Simulation summary

Compound  Space group  System  Method  Density of states within about 0.2 eV of the Fermi level [states/eV per atom]
B1 indium nitride  -  -  WC  0.033
palladium nickel germanide PdNiGe2  Pmc2_1  (010)-oriented surface, thickness t = 5.9 Å  GGA-PBE  0.542